Computed values

formula; symmetry; theory; remark; net magnetization [μB/atom]
ThCO₄; I4₁/amd, tetragonal; r²SCAN; -; 0.00
Y₂SiS; I4₁/amd, tetragonal; r²SCAN; -; 0.00
BaMg4; I4/mmm; r²SCAN; -; 0.00
NaSbP2Se6; P21; r²SCAN+rVV10; -; 0.00
Ca₂ZnSi₃ (calcium zinc silicide); P6̄m2, hexagonal; r²SCAN; -; 0.00
ReTc₅Sn₂As₁₂ (rhenium technetium tin arsenide); Fmm2, orthorhombic; r²SCAN+rVV10; -; 0.00
Sr₂BiTaO₆ (strontium bismuth tantalum oxide); P2₁/c, monoclinic; HSE06; -; 0.00
ThSnSe (thorium tin selenide); P4/nmm, tetragonal; r²SCAN; -; 0.00
K₅Nb₃O₁₀ (potassium niobium oxide); R3m, rhombohedral; r²SCAN; -; 0.00
Re₂Al₃Ge (rhenium aluminum germanide); Amm2, orthorhombic; r²SCAN; -; 0.11
intermetallic Dy₃Hg₂ZnSn₂; Cmcm, orthorhombic; r²SCAN; 4f moments left out; 0.00
Sr₂PdSiC₆; R3m, rhombohedral; PBEsol; -; 0.00
BaAg₂S₂ (barium silver sulfide); P3̄m1, trigonal; r²SCAN; -; 0.00
intermetallic LaPd₅; P6/mmm, hexagonal; PBEsol; -; 0.00
PdGaGe (palladium gallium germanide); F4̄3m, cubic; r²SCAN; -; 0.00
Zr₃Ta₂Al₃B (zirconium tantalum aluminum boride); P6₃/mcm, hexagonal; r²SCAN; -; 0.00
AlSiF₇; Imma, orthorhombic; r²SCAN; -; 0.00
InGaHfS₅ (indium gallium hafnium sulfide); P3̄m1, trigonal; r²SCAN+rVV10; -; 0.00
Lu₂HgO₂Cl₄; P3̄m1, trigonal; r²SCAN; -; 0.00
LaRhAl₄Si₂ (lanthanum rhodium aluminum silicide); P4/mmm, tetragonal; r²SCAN; -; 0.00
LuTe3; P21/m; r²SCAN+rVV10; -; 0.00
Tl₂HfF₆ (thallium hafnium fluoride); R3m, rhombohedral; r²SCAN; -; 0.00
Ca₂H₃ (calcium hydride); P3̄m1, trigonal; r²SCAN+rVV10; -; 0.10
intermetallic KPbBi; P6̄m2, hexagonal; r²SCAN; -; 0.00